Calculated properties

* BaCaSb [I4/mmm, no. 139]: r2SCAN+rVV10 net spin moment 0.0 Bohr magnetons per atom
* Li2Mg22N7F25 [Amm2, no. 38]: r2SCAN+rVV10 net spin moment 0.0 Bohr magnetons per atom
* BaRh2P4 [Fddd, no. 70]: r2SCAN net spin moment 0.0 Bohr magnetons per atom
* Sc2Hf6Ga3C4Br [P-6m2]: r2SCAN net spin moment 0.0 Bohr magnetons per atom
* Y7Cu15ZnTaO32 [P1, no. 1]: r2SCAN+U (remark: the magnetic order is undecided) net spin moment 0.0 Bohr magnetons per atom
* Mg2ZnP2 [I-42d]: r2SCAN net spin moment 0.0 Bohr magnetons per atom
* CeThO4 [I4_1/amd, no. 141]: r2SCAN+rVV10 net spin moment 0.0 Bohr magnetons per atom
* HfTa2C3 [P6_3/mcm, no. 193]: r2SCAN net spin moment 0.0 Bohr magnetons per atom
* BaSrTcO5 [Pnma, no. 62]: r2SCAN (remark: the magnetic order is undecided) net spin moment 0.0 Bohr magnetons per atom
* K2Na4Sr12O15 [P-3m1]: r2SCAN+rVV10 net spin moment 0.0 Bohr magnetons per atom
* Na3NbSe4 [Fdd2, no. 43]: r2SCAN+rVV10 net spin moment 0.0 Bohr magnetons per atom
* Ni15O16 [I4/mmm, no. 139]: r2SCAN+U net spin moment 0.0 Bohr magnetons per atom
* ThPd5Cd2 [P4/mmm, no. 123]: r2SCAN net spin moment 0.0 Bohr magnetons per atom
* YCuS2 [Pnma, no. 62]: r2SCAN net spin moment 0.0 Bohr magnetons per atom
* Pb8Zr7TcO24 [R3]: r2SCAN (remark: the magnetic order is undecided) net spin moment 0.1 Bohr magnetons per atom
* scrutinyite (lead dioxide): r2SCAN+rVV10 net spin moment 0.0 Bohr magnetons per atom
* AgPt4Te4 [P-3m1, no. 164]: r2SCAN+D4 net spin moment 0.0 Bohr magnetons per atom
* Nb16InPbSi6C8 [P-62m, no. 189]: r2SCAN net spin moment 0.0 Bohr magnetons per atom
* Ni8Al7Sn2 [P-3m1, no. 164]: r2SCAN net spin moment 0.0 Bohr magnetons per atom
* manganese tungstate (MnWO4) [C2/m, no. 12]: r2SCAN+U net spin moment 0.0 Bohr magnetons per atom
* Tl2PbTiO4 [Pmn2_1, no. 31]: HSE06 net spin moment 0.0 Bohr magnetons per atom
* Ho3PON4 [I4/mcm]: r2SCAN+rVV10 (remark: 4f moments left out) net spin moment 0.0 Bohr magnetons per atom
* CdIn2O2Br4 [P2_1/c, no. 14]: r2SCAN+rVV10 net spin moment 0.0 Bohr magnetons per atom
* CeYSb2 [R-3m]: r2SCAN (remark: the magnetic order is undecided) net spin moment 0.0 Bohr magnetons per atom